DFT results

- AuCr2FeO4 (C2/m): DFT-PBE atomic volume 11.7 Å³/atom
- Bi₂GeHg (P3m1): DFT (r2SCAN) near-Fermi-level density of states (DOS, window half-width ≈ 0.2 eV) 0.440 states/eV per atom, ⟨vF⟩ 4.303 10⁵ m/s
- MgPb₂Se₂Te (Imm2): MACE-MPA-0 (machine-learned potential) atomic volume 29.1 Å³/atom
- Mg2CdZnS4 (Pm), +1.5% biaxial strain in the (010) plane: PET-OMAD-S (machine-learned potential) atomic volume 22.6 Å³/atom
- cadmium metal (Cd) (P6/mmm): DFT (LDA) (remark: doubtful) ⟨vF⟩ 13.28 10⁵ m/s
- AsBr₃CuRb₄ (P6̄m2): PET-OMat-S (machine-learned potential) bulk modulus B 12 GPa
- H₆LiTlZn₂ (P4/mmm), at 5 GPa: DFT-PBEsol unit-cell edge length a 3.526 Å, lattice parameter c 7.532 Å, crystal density 6.175 g/cc, nearest-neighbor distance averaged over all atoms 1.914 Å, ⟨dNN⟩ (Li site, 12-fold coordination) 2.448 Å
- Mg₂O₆TiZr (P4/mmm): DFT-PBEsol (remark: doubtful: it includes the strain energy of another functional's geometry) E_form -2.58 eV atom⁻¹
- CdSiSeTe2 (R3m), -2.4% biaxial strain in the (0001) plane: rVV10 atomic volume 26.4 Å³/atom
- beryllium selenate (BeSeO₄) (I4̄): DFT (LDA) (remark: doubtful) harmonic average of the effective mass of holes over crystal directions 2.426 mₑ
- tetragonal barium peroxide (I4/mmm), biaxial ε∥ = +2%, (110) plane: DFT-PBE lowest ω_opt(Γ) (< 0 if imaginary) 65.36 cm^-1, ε∞ (isotropic average) 3.478, n∞ (orientational average) 1.865; vs measured: unstrained BaO2 (I4/mmm): refractive index = 1.85 (at 589 nm, greatest principal value)
- AlIn₃N₆Y₂ (Cm): DFT (r2SCAN) harmonic average of the effective mass of holes over crystal directions 0.735 mₑ